Relaxed structures from a DFT study of MoOF4 adsorbed on Mo(110) precovered with 10.7 F per nm²

They can include metastable forms and reference structures, such as a clean host or a free molecule. Learned potentials proposed many of the starting structures, and made any amorphous part.

A slab (F16Mo65O), relaxed in rev-vdW-DF2 with the first 32 atoms held:
82
Lattice="10.9074 0 0 -3.6358 10.2836 0 0 0 25" pbc="T T F"
Mo 0 0 6
Mo 2.727 0 6
Mo 5.454 0 6
Mo 8.181 0 6
Mo -0.909 2.571 6
Mo 1.818 2.571 6
Mo 4.545 2.571 6
Mo 7.272 2.571 6
Mo -1.818 5.142 6
Mo 0.909 5.142 6
Mo 3.636 5.142 6
Mo 6.363 5.142 6
Mo -2.727 7.713 6
Mo 0 7.713 6
Mo 2.727 7.713 6
Mo 5.454 7.713 6
Mo 0.909 1.285 8.226
Mo 3.636 1.285 8.226
Mo 6.363 1.285 8.226
Mo 9.089 1.285 8.226
Mo 0 3.856 8.226
Mo 2.727 3.856 8.226
Mo 5.454 3.856 8.226
Mo 8.181 3.856 8.226
Mo -0.909 6.427 8.226
Mo 1.818 6.427 8.226
Mo 4.545 6.427 8.226
Mo 7.272 6.427 8.226
Mo -1.818 8.998 8.226
Mo 0.909 8.998 8.226
Mo 3.636 8.998 8.226
Mo 6.363 8.998 8.226
Mo 8.194 0.013 10.413
Mo 1.8 2.56 10.44
Mo 7.253 2.569 10.429
Mo 0.896 5.139 10.442
Mo 6.344 5.125 10.429
Mo -0.029 7.708 10.406
Mo 2.737 7.688 10.439
Mo 5.451 7.696 10.42
Mo -0.886 2.557 10.516
Mo 4.556 2.553 10.514
Mo -1.806 5.124 10.542
Mo 3.666 5.112 10.51
Mo -2.709 7.691 10.54
Mo -3.604 10.261 10.52
Mo -0.914 10.27 10.45
Mo 1.833 10.27 10.457
Mo 1.748 6.49 12.48
Mo 3.624 1.318 12.621
Mo 9.092 1.27 12.619
Mo 2.664 3.848 12.589
Mo 8.108 3.818 12.605
Mo 7.188 6.447 12.611
Mo 3.733 8.953 12.609
Mo 6.355 9.02 12.612
Mo 0.986 9.071 12.607
Mo 6.514 1.201 12.731
Mo 5.572 3.9 12.73
Mo 4.649 6.416 12.736
Mo 1.085 1.278 12.802
Mo 0.152 3.826 12.777
Mo -0.698 6.49 12.783
Mo -1.586 9.005 12.784
O 4.923 0.342 13.878
F 9.289 2.871 14.048
F 3.912 2.952 14.032
F 8.304 5.412 14.025
F 2.822 5.492 13.986
F 10.234 0.308 14.068
F 7.207 7.914 14.144
F 6.574 2.81 14.2
F -0.073 5.176 14.322
F 5.362 5.231 14.333
F 1.818 0.035 14.362
F 0.894 2.625 14.367
F -1.132 7.717 14.37
F 4.014 7.747 14.366
Mo 3.026 9.749 14.973
F 1.649 8.557 15.444
F 6.323 1.025 15.937
F 4.646 9.671 15.859

A slab (F16Mo65O), relaxed in rev-vdW-DF2 with the first 32 atoms held:
82
Lattice="10.9074 0 0 -3.6358 10.2836 0 0 0 25" pbc="T T F"
Mo 0 0 6
Mo 2.727 0 6
Mo 5.454 0 6
Mo 8.181 0 6
Mo -0.909 2.571 6
Mo 1.818 2.571 6
Mo 4.545 2.571 6
Mo 7.272 2.571 6
Mo -1.818 5.142 6
Mo 0.909 5.142 6
Mo 3.636 5.142 6
Mo 6.363 5.142 6
Mo -2.727 7.713 6
Mo 0 7.713 6
Mo 2.727 7.713 6
Mo 5.454 7.713 6
Mo 0.909 1.285 8.226
Mo 3.636 1.285 8.226
Mo 6.363 1.285 8.226
Mo 9.089 1.285 8.226
Mo 0 3.856 8.226
Mo 2.727 3.856 8.226
Mo 5.454 3.856 8.226
Mo 8.181 3.856 8.226
Mo -0.909 6.427 8.226
Mo 1.818 6.427 8.226
Mo 4.545 6.427 8.226
Mo 7.272 6.427 8.226
Mo -1.818 8.998 8.226
Mo 0.909 8.998 8.226
Mo 3.636 8.998 8.226
Mo 6.363 8.998 8.226
Mo 10.89 0.008 10.449
Mo 4.56 2.578 10.423
Mo 3.639 5.141 10.439
Mo 9.071 5.128 10.431
Mo 2.713 7.705 10.449
Mo 8.146 7.681 10.41
Mo -0.905 10.278 10.44
Mo 1.817 10.271 10.421
Mo -0.897 2.554 10.47
Mo 1.818 2.552 10.461
Mo 7.286 2.559 10.535
Mo 0.909 5.113 10.465
Mo 6.368 5.128 10.537
Mo -0.001 7.688 10.463
Mo 5.467 7.712 10.526
Mo 4.563 10.267 10.529
Mo -1.856 9.071 12.514
Mo 3.744 1.258 12.565
Mo 6.324 1.268 12.636
Mo 2.815 3.784 12.615
Mo 0.025 3.959 12.585
Mo 1.934 6.39 12.635
Mo -0.913 6.461 12.593
Mo 3.589 9.055 12.624
Mo 0.957 1.314 12.734
Mo 5.334 3.805 12.687
Mo 4.439 6.422 12.675
Mo 7.441 6.443 12.726
Mo 1 8.959 12.721
Mo 9.29 1.297 12.772
Mo 8.355 3.865 12.752
Mo 6.529 9.063 12.775
O -0.665 8.068 13.846
F 1.277 3.167 14.05
F 5.802 5.547 13.987
F 4.825 8.099 13.995
F 6.597 2.871 14.059
F 0.32 5.603 14.065
F 7.201 0.216 14.176
F 9.101 2.654 14.329
F 3.982 3.806 14.323
F 8.257 5.262 14.3
F 3.054 6.32 14.343
F 7.282 7.788 14.297
F 9.755 0.022 14.366
F 3.949 1.298 14.726
Mo -0.716 9.905 14.729
F 1.303 0.824 14.851
F 1.199 9.213 14.886
F -1.624 8.983 16.081

A slab (F16Mo65O), relaxed in rev-vdW-DF2 with the first 32 atoms held:
82
Lattice="10.9074 0 0 -3.6358 10.2836 0 0 0 25" pbc="T T F"
Mo 0 0 6
Mo 2.727 0 6
Mo 5.454 0 6
Mo 8.181 0 6
Mo -0.909 2.571 6
Mo 1.818 2.571 6
Mo 4.545 2.571 6
Mo 7.272 2.571 6
Mo -1.818 5.142 6
Mo 0.909 5.142 6
Mo 3.636 5.142 6
Mo 6.363 5.142 6
Mo -2.727 7.713 6
Mo 0 7.713 6
Mo 2.727 7.713 6
Mo 5.454 7.713 6
Mo 0.909 1.285 8.226
Mo 3.636 1.285 8.226
Mo 6.363 1.285 8.226
Mo 9.089 1.285 8.226
Mo 0 3.856 8.226
Mo 2.727 3.856 8.226
Mo 5.454 3.856 8.226
Mo 8.181 3.856 8.226
Mo -0.909 6.427 8.226
Mo 1.818 6.427 8.226
Mo 4.545 6.427 8.226
Mo 7.272 6.427 8.226
Mo -1.818 8.998 8.226
Mo 0.909 8.998 8.226
Mo 3.636 8.998 8.226
Mo 6.363 8.998 8.226
Mo 2.73 0.003 10.438
Mo 10.881 0.008 10.423
Mo 4.553 2.546 10.412
Mo 9.998 2.561 10.434
Mo 3.641 5.12 10.416
Mo 9.084 5.137 10.411
Mo 2.717 7.707 10.448
Mo 8.161 7.685 10.4
Mo 1.815 10.276 10.422
Mo 1.823 2.557 10.481
Mo 0.926 5.13 10.495
Mo 6.39 5.119 10.536
Mo 0.019 7.698 10.486
Mo 5.47 7.704 10.536
Mo 7.288 2.56 10.564
Mo 4.545 10.277 10.561
Mo -1.885 9.082 12.504
Mo 3.716 1.218 12.631
Mo 2.903 3.826 12.642
Mo -0.034 3.964 12.588
Mo 4.498 6.429 12.604
Mo -0.945 6.521 12.618
Mo 3.564 9.017 12.636
Mo 6.254 1.22 12.699
Mo 0.847 1.319 12.706
Mo 5.364 3.818 12.656
Mo 1.995 6.365 12.727
Mo 0.924 8.952 12.669
Mo 9.264 1.299 12.768
Mo 8.412 3.886 12.772
Mo 7.482 6.443 12.767
Mo 6.517 9.033 12.777
O -0.63 8.184 13.871
F 1.291 3.104 13.963
F 5.551 5.377 14.062
F 0.23 5.547 14.061
F 4.571 7.911 14.083
F 6.202 2.716 14.182
F 1.892 7.833 14.214
F 6.958 0.083 14.251
F 8.748 2.515 14.339
F 2.81 5.173 14.286
F 7.036 7.681 14.322
F 5.913 10.221 14.338
F 8.031 5.132 14.355
F 3.563 1.5 14.72
Mo -1.01 9.979 14.836
F 1.04 0.885 14.878
F 0.554 9.571 15.788
F -2.115 8.906 15.887

A slab (F16Mo65O), relaxed in rev-vdW-DF2 with the first 32 atoms held:
82
Lattice="10.9074 0 0 -3.6358 10.2836 0 0 0 25" pbc="T T F"
Mo 0 0 6
Mo 2.727 0 6
Mo 5.454 0 6
Mo 8.181 0 6
Mo -0.909 2.571 6
Mo 1.818 2.571 6
Mo 4.545 2.571 6
Mo 7.272 2.571 6
Mo -1.818 5.142 6
Mo 0.909 5.142 6
Mo 3.636 5.142 6
Mo 6.363 5.142 6
Mo -2.727 7.713 6
Mo 0 7.713 6
Mo 2.727 7.713 6
Mo 5.454 7.713 6
Mo 0.909 1.285 8.226
Mo 3.636 1.285 8.226
Mo 6.363 1.285 8.226
Mo 9.089 1.285 8.226
Mo 0 3.856 8.226
Mo 2.727 3.856 8.226
Mo 5.454 3.856 8.226
Mo 8.181 3.856 8.226
Mo -0.909 6.427 8.226
Mo 1.818 6.427 8.226
Mo 4.545 6.427 8.226
Mo 7.272 6.427 8.226
Mo -1.818 8.998 8.226
Mo 0.909 8.998 8.226
Mo 3.636 8.998 8.226
Mo 6.363 8.998 8.226
Mo 8.19 0.015 10.412
Mo 1.8 2.558 10.441
Mo 7.252 2.569 10.43
Mo 0.898 5.138 10.44
Mo 6.344 5.126 10.427
Mo -0.028 7.708 10.409
Mo 2.74 7.688 10.438
Mo 5.451 7.697 10.419
Mo -0.886 2.558 10.515
Mo 4.555 2.553 10.517
Mo -1.803 5.122 10.541
Mo 3.668 5.111 10.512
Mo -2.707 7.69 10.537
Mo -3.605 10.26 10.52
Mo -0.916 10.268 10.455
Mo 1.831 10.27 10.458
Mo 1.756 6.487 12.477
Mo 3.619 1.31 12.623
Mo 9.087 1.274 12.619
Mo 2.665 3.848 12.589
Mo 8.111 3.829 12.602
Mo 7.194 6.445 12.606
Mo 3.731 8.954 12.61
Mo 6.357 9.028 12.6
Mo 0.989 9.068 12.606
Mo 6.512 1.201 12.734
Mo 5.576 3.908 12.736
Mo 4.662 6.424 12.744
Mo 1.084 1.278 12.806
Mo 0.154 3.823 12.777
Mo -0.688 6.488 12.785
Mo -1.596 9.001 12.797
O 4.919 0.336 13.881
F 9.283 2.875 14.047
F 3.914 2.952 14.028
F 8.31 5.422 14.029
F 2.826 5.49 13.987
F 10.228 0.309 14.066
F 7.331 7.967 14.095
F 6.558 2.799 14.205
F -0.067 5.173 14.323
F 5.362 5.231 14.343
F 1.816 0.037 14.37
F 0.889 2.623 14.37
F -1.055 7.73 14.377
F 4.024 7.75 14.37
Mo 3.027 9.749 14.975
F 1.66 8.554 15.458
F 6.314 1.02 15.943
F 4.65 9.681 15.855

A slab (F16Mo65O), relaxed in rev-vdW-DF2 with the first 32 atoms held:
82
Lattice="10.9074 0 0 -3.6358 10.2836 0 0 0 25" pbc="T T F"
Mo 0 0 6
Mo 2.727 0 6
Mo 5.454 0 6
Mo 8.181 0 6
Mo -0.909 2.571 6
Mo 1.818 2.571 6
Mo 4.545 2.571 6
Mo 7.272 2.571 6
Mo -1.818 5.142 6
Mo 0.909 5.142 6
Mo 3.636 5.142 6
Mo 6.363 5.142 6
Mo -2.727 7.713 6
Mo 0 7.713 6
Mo 2.727 7.713 6
Mo 5.454 7.713 6
Mo 0.909 1.285 8.226
Mo 3.636 1.285 8.226
Mo 6.363 1.285 8.226
Mo 9.089 1.285 8.226
Mo 0 3.856 8.226
Mo 2.727 3.856 8.226
Mo 5.454 3.856 8.226
Mo 8.181 3.856 8.226
Mo -0.909 6.427 8.226
Mo 1.818 6.427 8.226
Mo 4.545 6.427 8.226
Mo 7.272 6.427 8.226
Mo -1.818 8.998 8.226
Mo 0.909 8.998 8.226
Mo 3.636 8.998 8.226
Mo 6.363 8.998 8.226
Mo 2.722 0.013 10.449
Mo 5.457 0.011 10.42
Mo 0.936 5.139 10.442
Mo 0.011 7.7 10.42
Mo 4.562 10.278 10.418
Mo 0.004 0.011 10.45
Mo -0.878 2.554 10.546
Mo 1.824 2.581 10.505
Mo 4.553 2.576 10.456
Mo 7.295 2.551 10.51
Mo 3.65 5.137 10.46
Mo 6.379 5.133 10.462
Mo -1.798 5.153 10.47
Mo -2.721 7.703 10.454
Mo 2.747 7.705 10.469
Mo 5.474 7.703 10.494
Mo 3.68 1.237 12.563
Mo 6.42 1.216 12.648
Mo 8.205 3.829 12.583
Mo 0.112 3.934 12.65
Mo -0.861 6.412 12.638
Mo 6.318 8.939 12.619
Mo -1.823 9.037 12.552
Mo 0.875 8.972 12.633
Mo 3.589 9.017 12.605
Mo 5.459 3.74 12.683
Mo 2.861 3.88 12.714
Mo 4.604 6.268 12.657
Mo 1.839 6.406 12.673
Mo 7.432 6.397 12.72
Mo 9.124 0.999 12.782
Mo 0.852 1.149 12.757
O 2.234 8.085 13.783
F 1.369 3.017 14.047
F 4.781 8.001 13.995
F 6.812 3.018 14.091
F 9.542 3.313 14.067
F 5.948 5.504 14.078
F 0.405 5.66 14.169
F 3.138 5.705 14.168
F 7.159 7.881 14.19
F 7.67 0.658 14.284
F 4.18 3.493 14.302
F 8.776 5.962 14.259
F 10.512 1.014 14.39
F 3.1 1.282 14.647
F -1.969 9.501 14.715
Mo -0.001 9.655 14.874
F 5.18 0.024 15.67
F -0.03 7.997 15.701

A slab (F16Mo65O), relaxed in rev-vdW-DF2 with the first 32 atoms held:
82
Lattice="10.9074 0 0 -3.6358 10.2836 0 0 0 25" pbc="T T F"
Mo 0 0 6
Mo 2.727 0 6
Mo 5.454 0 6
Mo 8.181 0 6
Mo -0.909 2.571 6
Mo 1.818 2.571 6
Mo 4.545 2.571 6
Mo 7.272 2.571 6
Mo -1.818 5.142 6
Mo 0.909 5.142 6
Mo 3.636 5.142 6
Mo 6.363 5.142 6
Mo -2.727 7.713 6
Mo 0 7.713 6
Mo 2.727 7.713 6
Mo 5.454 7.713 6
Mo 0.909 1.285 8.226
Mo 3.636 1.285 8.226
Mo 6.363 1.285 8.226
Mo 9.089 1.285 8.226
Mo 0 3.856 8.226
Mo 2.727 3.856 8.226
Mo 5.454 3.856 8.226
Mo 8.181 3.856 8.226
Mo -0.909 6.427 8.226
Mo 1.818 6.427 8.226
Mo 4.545 6.427 8.226
Mo 7.272 6.427 8.226
Mo -1.818 8.998 8.226
Mo 0.909 8.998 8.226
Mo 3.636 8.998 8.226
Mo 6.363 8.998 8.226
Mo -1.8 5.129 10.421
Mo 3.654 5.129 10.419
Mo -3.615 10.269 10.421
Mo 1.836 10.27 10.421
Mo 2.739 -0.001 10.478
Mo 8.195 0.001 10.476
Mo -0.905 2.558 10.477
Mo 1.83 2.562 10.484
Mo 4.55 2.557 10.478
Mo 7.283 2.563 10.485
Mo 0.925 5.141 10.477
Mo 6.378 5.141 10.479
Mo -2.722 7.701 10.478
Mo 0.013 7.703 10.481
Mo 2.733 7.699 10.478
Mo 5.466 7.704 10.484
Mo 0.916 1.247 12.635
Mo 6.375 1.247 12.643
Mo 0.022 3.828 12.638
Mo 5.479 3.837 12.642
Mo 2.775 3.867 12.642
Mo 8.222 3.858 12.643
Mo -0.901 6.393 12.626
Mo 4.551 6.38 12.642
Mo -1.78 8.97 12.648
Mo 0.943 9.003 12.625
Mo 3.672 8.988 12.638
Mo 6.4 9.005 12.636
Mo 3.86 1.131 12.671
Mo 9.31 1.129 12.668
Mo 2.038 6.271 12.671
Mo 7.493 6.268 12.671
F 2.189 0.441 14.102
F 7.608 0.412 14.131
F 1.302 2.944 14.059
F 6.751 2.94 14.066
F 3.971 2.973 14.128
F 9.42 2.971 14.13
F 0.339 5.54 14.096
F 5.795 5.549 14.126
F -0.538 8.094 14.148
F 2.163 8.12 14.095
F 4.93 8.073 14.061
F 7.586 8.077 14.103
F -1.587 6.628 16.307
F 0.487 9.57 16.315
F 0.939 7.05 16.431
F -2.038 9.148 16.391
Mo -0.554 8.1 16.817
O -0.572 8.108 18.481

A slab (F12Mo64), relaxed in rev-vdW-DF2 with the first 32 atoms held:
76
Lattice="10.9074 0 0 -3.6358 10.2836 0 0 0 25" pbc="T T F"
Mo 0 0 6
Mo 2.727 0 6
Mo 5.454 0 6
Mo 8.181 0 6
Mo -0.909 2.571 6
Mo 1.818 2.571 6
Mo 4.545 2.571 6
Mo 7.272 2.571 6
Mo -1.818 5.142 6
Mo 0.909 5.142 6
Mo 3.636 5.142 6
Mo 6.363 5.142 6
Mo -2.727 7.713 6
Mo 0 7.713 6
Mo 2.727 7.713 6
Mo 5.454 7.713 6
Mo 0.909 1.285 8.226
Mo 3.636 1.285 8.226
Mo 6.363 1.285 8.226
Mo 9.089 1.285 8.226
Mo 0 3.856 8.226
Mo 2.727 3.856 8.226
Mo 5.454 3.856 8.226
Mo 8.181 3.856 8.226
Mo -0.909 6.427 8.226
Mo 1.818 6.427 8.226
Mo 4.545 6.427 8.226
Mo 7.272 6.427 8.226
Mo -1.818 8.998 8.226
Mo 0.909 8.998 8.226
Mo 3.636 8.998 8.226
Mo 6.363 8.998 8.226
Mo 10.891 -0.001 10.44
Mo 4.543 2.551 10.415
Mo 9.983 2.565 10.434
Mo 3.629 5.117 10.445
Mo 9.078 5.154 10.426
Mo 2.728 7.7 10.439
Mo 8.161 7.729 10.414
Mo -0.907 10.275 10.422
Mo 1.819 10.265 10.421
Mo 1.803 2.569 10.463
Mo 0.937 5.123 10.505
Mo 6.387 5.126 10.54
Mo 0.039 7.697 10.457
Mo 5.473 7.699 10.54
Mo 7.285 2.567 10.561
Mo 4.553 10.273 10.559
Mo 3.709 1.204 12.53
Mo -0.976 6.5 12.505
Mo -1.788 9.067 12.519
Mo 0.964 1.316 12.57
Mo -0.063 3.897 12.599
Mo 4.489 6.445 12.612
Mo 0.88 8.954 12.604
Mo 3.59 9.021 12.603
Mo 6.226 1.234 12.714
Mo 9.252 1.312 12.743
Mo 2.884 3.773 12.712
Mo 5.325 3.826 12.69
Mo 1.948 6.42 12.745
Mo 8.375 3.859 12.763
Mo 7.509 6.487 12.798
Mo 6.543 9.063 12.806
F 0.153 5.565 14.011
F 1.123 2.924 14.062
F 5.473 5.383 14.107
F 4.679 7.989 14.062
F 7.006 0.082 14.233
F 6.221 2.739 14.203
F 8.79 2.528 14.344
F 2.679 5.125 14.297
F 8 5.129 14.345
F 1.581 7.872 14.266
F 9.71 0.041 14.364
F 7.202 7.797 14.373
